DFT results

LAK on r2SCAN geometries gives a Zn atom (bonded to 4 O; 3.86 Å from the defect) at an O vacancy holding one H (charge -1; as H on metal; the missing O was bonded to 2 In and 2 Zn; nearest metals In at 1.5 Å, In at 2.1 Å, Zn at 2.5 Å, Zn at 2.6 Å and Ga at 3.9 Å) in amorphous InGaZnO4 of low density (5.24 g/cm³) (remark: such values missed their lab check; a learned potential made the glass; metals trap two of the electrons, and in HSE06 such forms are almost never as stable as charge +1) a C_Q (e²qQ/h) of ⁶⁷Zn of -8.6 MHz.
HSE06 on r2SCAN geometries predicts that an O atom (bonded to 4 Zn; 3.92 Å from the defect) at an O vacancy (charge +2; the missing O was bonded to 4 Zn; nearest metals Zn at 2.3 Å, Zn at 2.7 Å, Zn at 2.8 Å, Zn at 3.4 Å and Zn at 3.7 Å) in amorphous Ga-Zn-O with Ga:Zn = 1:5 (remark: such values missed their lab check; a learned potential made the glass) has a ¹⁷O C_Q of -1.71 MHz.
ωB97X-D3(BJ) predicts that gaseous Lu(OH) (name: hydroxolutetium) has a Lu partial atomic charge (Hirshfeld) of 0.28 e and a total Hirshfeld charge on the hydroxido ligand of -0.28 e.
r2SCAN with half a core hole gives an O atom (neighbours Zn at 1.93 Å (which has 4 O), Zn at 1.94 Å (4 O), In at 2.08 Å (5 O), In at 2.37 Å (6 O)) in amorphous phase of In-Ga-Zn-O with 4:1:1 cation stoichiometry (defect-free, melt-quenched sample 1, broadened by 1 eV, energy scale aligned to the experimental peak of ZnO) (remark: not checked against measurements; a learned potential made the glass) a cross section at the 1st of 2 maxima in the O K-edge NEXAFS spectrum of 1.04 Mb and a maximum cross-section σ_max of O K-edge absorption peak 2 of 2 of 1.21 Mb.
RPBE//rev-vdW-DF2 gives the elementary step TaI5* + AlI2* → TaI4* + AlI3* on Al-terminated Al3Ta(110) a reaction barrier referenced to the separately adsorbed reactants of 0.25 eV.
ωB97M-V//ωB97X-D3(BJ) gives the gas-phase dissociation BMe(OtBu)⁺ → B(OtBu)⁺ (as loosely held pieces) + CH3 (remark: not checked against measurements) a dissociation energy D_0 of 5.36 eV.
B3LYP-D4/C-PCM gives water-induced Si–Ge bond scission in aqueous SiF3-GeH3 (a molecular model of SiGe) (3 additional explicit water molecules, pure water, associative mechanism) (remark: this method missed its lab check; ωB97M-V's barriers for Ge and SiGe are far above those from measured etch rates) a Gibbs free energy increase at 25 °C between the two points that define the ωB97M-V barrier of 88.2 kJ/mol.
LAK + defect scattering theory gives Al replacing Si in NbSi2 (P6_222) (remark: not checked against measurements) a Δρ0,avg/c in the dilute limit of 5.67 μΩ cm per at.%.
RPBE//rev-vdW-DF2 gives the reaction CH3CH2CH3* → CH3CH2CH2* + H* on Ru(0001) (remark: the reactant is unbound in this method, so this means little) an activation energy from the adsorbed reactant of 0.97 eV.
LAK on r2SCAN geometries predicts that an O atom (bonded to 3 In and 1 Zn; 2.45 Å from the defect) at an O vacancy holding one H (charge +1; as H on metal; the missing O was bonded to 2 In and 2 Zn; nearest metals In at 2.1 Å, In at 2.3 Å, Zn at 2.5 Å, Zn at 3.1 Å and In at 3.7 Å) in amorphous phase of In-Ga-Zn-O with 2:1:2 cation stoichiometry (remark: such values missed their lab check; a learned potential made the glass) has a ¹⁷O C_Q of 2.12 MHz.
optB88-vdW//rev-vdW-DF2 predicts that CO2 adsorbed on Ni(111) (remark: the same calculation in rev-vdW-DF2 missed its lab check on binding energies) has a ΔG of adsorption at 200 °C and a pressure of 10 Pa, harmonic adsorbate model of 0.73 eV, a ΔG of adsorption at 300 °C and a pressure of 10 Pa, harmonic adsorbate model of 0.92 eV and a ΔG of adsorption at 400 °C and a pressure of 10 Pa, harmonic adsorbate model of 1.10 eV.
ωB97M-V/SMD//B3LYP-D4 predicts that the aqueous cleavage of the Si-Si bond of SiH-Si under the dimer of a nine-atom cage cut from Si(100) and capped with H (a cluster model of silicon) by HF (direct mechanism with no adduct intermediate, 3 additional explicit waters, etchant concentration 1 mol/L) (remark: this method missed its lab check; rough, as its top isn't a saddle) has a ΔG‡ at 25 °C (maximum rise in G from the reactants or any prior minimum) of 114.5 kJ/mol, a log10 of the pseudo-first-order Eyring rate constant per bond in s⁻¹ at 25 °C and 1 mol/L etchant of -7.3 and a log10 of the bimolecular Eyring rate constant per bond (L mol⁻¹ s⁻¹, 25 °C, dilute limit) of -7.3.